First-principles data

r2SCAN meta-GGA run on monoclinic CuAuBi2Te6 (Cm), uniaxially strained by +2.4% along [001] finished: mean atomic volume = 33.8 Å3/atom
revTPSS run on Ag2UO4 (I4/mmm) finished: mean atomic volume = 15.3 Å3/atom
rev-vdW-DF2 run on trigonal NbMoTe4 (P-3m1) finished: mean atomic volume = 25.9 Å3/atom
r2SCAN meta-GGA run on orthorhombic HfSi6C7 (Imm2) finished: mean atomic volume = 11.0 Å3/atom
optB88-vdW run on Hf2IrPtCu2Al2 (P-4m2) finished: mean atomic volume = 15.7 Å3/atom
LAK run on tetragonal Ir3Al (I4/mcm), under an applied pressure of 15 GPa finished: mean atomic volume = 13.7 Å3/atom
DFT (PBEsol) run on Pd2Pt6Zr (Imm2) finished: mean atomic volume = 15.3 Å3/atom
DFT (PBEsol) run on ScCr2Ge2 (I4/mmm), -1.5% biaxial strain in the (001) plane finished: mean atomic volume = 15.3 Å3/atom
HSE06 hybrid DFT run on monoclinic Ca2FeN2 (C2/m) (remark: not the ground state; doubtful) finished: mean atomic volume = 15.7 Å3/atom
r2SCAN+SOC run on Ti2TaSn (P42/mmc), -1% biaxial strain in the (001) plane finished: mean atomic volume = 17.9 Å3/atom
PET-OMat-S (machine-learned potential) run on orthorhombic PtCu3 (Pmm2), uniaxially strained by -3% along [010] finished: mean atomic volume = 12.8 Å3/atom
DFT (PBEsol) run on monoclinic CaHfSiO5 (C2/c) finished: mean atomic volume = 12.6 Å3/atom
DFT (PBEsol) run on trigonal Pb3SSe2 (P-3m1), +1.5% (0001) biaxial strain finished: mean atomic volume = 27.7 Å3/atom
HSE12s run on tetragonal MgCo2B2 (I4/mmm) finished: mean atomic volume = 9.5 Å3/atom
DFT (PBEsol) run on tetragonal InAl2 (I4/mmm) finished: mean atomic volume = 19.4 Å3/atom
r2SCAN meta-GGA run on CsCdCO3H (P-6m2) finished: mean atomic volume = 15.9 Å3/atom